We ran DFT (PBEsol) on Eu₂Pt intermetallic in Fm3̄m, cubic and found that its density of states within about 0.2 eV of the Fermi level is 4.253 states/eV per atom, its mean Fermi velocity is 0.472 10⁵ m/s, its spin polarisation near the Fermi level is 93.23 % and its largest spin moment on one atom is 6.580 μB.
We ran r2SCAN meta-GGA on Sc5Co in C2/m (-1% biaxial strain in the (001) plane) and found that its density of states within about 0.2 eV of the Fermi level is 1.211 states/eV per atom, its energy relative to the unstrained cell is 2.036 meV/atom and its mean in-plane stress, positive in tension is -1.373 GPa.
When TiNi2Ga in P4/mmm (on the lattice of TiNi2Al) is calculated with HSE06 hybrid DFT, the density of states within about 0.2 eV of the Fermi level is 0.451 states/eV per atom and the mean Fermi velocity is 4.100 10⁵ m/s.
When calcium manganese arsenide (CaMnAs₂) in I4/mmm, tetragonal (under an applied pressure of 1.5 GPa) is calculated with DFT (PBEsol), the density of states within about 0.2 eV of the Fermi level is 0.369 states/eV per atom and the largest spin moment on one atom is 2.871 μB.
When iridium germanide (IrGe) in Pnma, orthorhombic is calculated with r2SCAN meta-GGA, the density of states within about 0.2 eV of the Fermi level is 0.523 states/eV per atom, the shear modulus (Hill average) is 69.72 GPa, the Young's modulus (Hill average) is 185.8 GPa, the Poisson's ratio (Hill average) is 0.332, the longitudinal speed of sound in a polycrystal is 4.443 km/s and the transverse speed of sound in a polycrystal is 2.227 km/s.
We ran DFT (PBEsol) on Ti₃Ga₄ intermetallic in Immm, orthorhombic and found that its density of states within about 0.2 eV of the Fermi level is 0.515 states/eV per atom.
When lanthanum germanide (LaGe) in P6₃/mmc, hexagonal (optimized from the NiAs prototype) is calculated with BEEF-vdW, the density of states within about 0.2 eV of the Fermi level is 1.290 states/eV per atom.
When lanthanum rhodium iron antimonide (La₂Rh₄FeSb₃) in P4̄m2, tetragonal is calculated with r2SCAN meta-GGA, the density of states within about 0.2 eV of the Fermi level is 0.599 states/eV per atom, the spin polarisation near the Fermi level is -35.45 % and the largest spin moment on one atom is 3.209 μB.